[RPBE] cluster of 4 Pt atoms on Co(0001), lowest-energy structure lying parallel to the surface: shortest Pt-Pt distance within the cluster = 2.61 Å, shortest distance to a surface Co atom = 2.41 Å, net Bader charge on the cluster = -1.48 e, net Hirshfeld spin moment on the cluster = 1.9 μB, adhesion energy against the free cluster frozen in this shape (positive if bound) = 10.39 eV
[rev-vdW-DF2] Ge(100)-(2×1) with coadsorbed OH and H (one pair per dimer, all OH along one edge of the dimer row), band of the skeletal bend at Ge bonded to three Ge and O (mixed with the Hf-O stretch of OH bonded to Ge and Hf; antisymmetric Hf-Cl stretch of Cl bonded to Hf; one mode per cell) at the reacting site after the step O-H* + HfCl4 → O-HfCl3* + HCl, lateral cell size 1.3 nm² (remark: not checked against measurements; the product may have lower forms): infrared intensity (per cell, field normal to the surface) = 2.9 km/mol
[transition-state theory on r2SCAN-D4//PBE0-D3(BJ)] gas-phase reaction GeCl3(NHEt) → GeCl3(NH2) + C2H4 (remark: not checked against measurements): log10 of the high-pressure rate constant in s⁻¹ (200 °C) = -16.8, log10 of the high-pressure rate constant in s⁻¹ (300 °C) = -11.5, log10 of the high-pressure rate constant in s⁻¹ (400 °C) = -7.7
[r2SCAN-D4//PBE0-D3(BJ)] gas-phase reaction AuMe3(PMe3) → AuMe2(PMe3) + Me (remark: not checked against measurements): bond dissociation enthalpy at 298 K = 223.7 kJ/mol
[r2SCAN+rVV10] Ce-doped tetragonal HfO2 (P42/nmc) with 6.25% of the cation sites substituted, zero stress, one Hf30Ce2O64 special quasirandom structure (SQS) (remark: not checked against measurements): Hill bulk modulus = 204 GPa, Hill shear modulus = 71 GPa
[ωB97M-V//ωB97X-D3(BJ)] the gas-phase oxidative addition Rh(MeCp) + SiH2Cl2 → Rh(SiH2Cl)(MeCp)Cl (remark: this method missed its lab check on activation energies): transition-state enthalpy at 298 K (relative to the separated reactants, singlet path, step 2 of 2) = -121.5 kJ/mol
[r2SCAN-D4//ωB97X-D3(BJ)] gas-phase dissociative ionization e⁻ + AlMe(NiPr2) → Al(NiPr2) + CH3⁺ + 2 e⁻ (remark: not checked against measurements): thermochemical threshold energy at 0 K = 11.89 eV
[r2SCAN] interstitial H in amorphous In-Zn oxide (In:Zn = 1:2), 156-atom sample no. 4, Fermi level at the conduction band minimum, against ½H2 (remark: a learned potential made the glass; not checked against measurements; the trap may ionise in a larger cell; includes a lasting rearrangement of the glass): formation energy at the most stable site (charge -1, as a hydroxyl beside two trapped electrons) = 0.54 eV
[r2SCAN+rVV10] free-standing (011) slab of polar orthorhombic (Pca21) Hf0.5Zr0.5O2 with 8 cation layers, polar axis c, Hf and Zr in alternate planes, at -3% biaxial strain, bare, faces named by its polarization as cut (remark: not checked against measurements; the film left that phase as it relaxed, and what it became depends on the search): effective coordination number in cation layer 1 (counted from the polarization's positive face) = 5.8, effective coordination number in cation layer 2 (counted from the polarization's positive face) = 6.7, effective coordination number in cation layer 3 (counted from the polarization's positive face) = 6.6, effective coordination number in cation layer 4 (counted from the polarization's positive face) = 6.6, effective coordination number in cation layer 5 (counted from the polarization's positive face) = 6.6, effective coordination number in cation layer 6 (counted from the polarization's positive face) = 6.6
[r2SCAN+rVV10//rev-vdW-DF2] Al(N(CH3)2)3F(ads) on RuAl(100) (Al termination) (remark: the same calculation in rev-vdW-DF2 missed its lab check): formation energy (against Al(s), CH4(g), NH3(g), HF(g) and H2(g)) = 0.22 eV
[r2SCAN] Os2Al3 (space group I4/mmm) (remark: not checked against measurements): electron-phonon coupling constant λ = 0.229, transport electron-phonon coupling constant λ_tr (along a) = 0.229, transport electron-phonon coupling constant λ_tr (along c) = 0.243, logarithmic average phonon energy ω_log = 19.6 meV
[HSE06] m-HfO2, (La_Hf + H_i) complex, N↑ − N↓ equivalent to 1 μB at q = -1 and 0 μB at q = -2, higher-lying local minimum at q = -1 (remark: one charge is never the lowest (negative U); such values missed their lab check): relaxation energy (charge -1, from the geometry of charge -2) = 1.57 eV, Huang Rhys factor (charge -1, from the geometry of charge -2) = 59, effective phonon energy (charge -1, along the -1/-2 configuration coordinate) = 23 meV, relaxation energy (charge -2, from the geometry of charge -1) = 2.07 eV, Huang Rhys factor (charge -2, from the geometry of charge -1) = 64, effective phonon energy (charge -2, along the -1/-2 configuration coordinate) = 29 meV
[RPBE//rev-vdW-DF2] the reaction Al(C2H5)2* + CoCl2* → Al(C2H5)2Cl* + CoCl* on Al/Co-terminated CoAl(110) (remark: the saddle has no imaginary mode on a rigid slab; close to its periodic image, so may depend on the cell's size; the saddle is only one stage's, and another may be higher; the barrier may be too low, as DFT didn't follow the whole path; DFT didn't follow the whole path): activation barrier from the separately adsorbed reactants = 0.39 eV
[PBEsol] Al (space group #225), randomly distributed substitutional Si on Al sites, defect-to-lattice-site ratio 12.0:100: typical distance from Si to the nearest Si = 2.91 Å, typical distance from Si to the nearest Al = 2.77 Å, typical distance from Al to the nearest Al = 2.80 Å
[rev-vdW-DF2] surface reaction AlH3Cl_ads → AlH2Cl_ads + H_ads on Al3Sc(111), Al/Sc termination (remark: this method puts whole depositions too far uphill): reaction energy (each species adsorbed separately) = -0.46 eV
[ωB97M-V//ωB97X-D3(BJ)] gaseous SiOI, name: iodooxosilicon: I 5p share of the extra electron's orbital in the relaxed anion = 47 %, Si 3s share of the extra electron's orbital in the relaxed anion = 19 %, O 2p share of the extra electron's orbital in the relaxed anion = 19 %, Si 3p share of the extra electron's orbital in the relaxed anion = 12 %, root-mean-square radius of the extra electron's orbital in the relaxed anion = 2.2 Å